Simulation summary

## NbWS4 (P2/m, no. 10)
LDA results
remark: doubtful: it includes the strain energy of another functional's geometry
E_mix (ref. NbS2 and WS2, both P-3m1): -7.300 meV per atom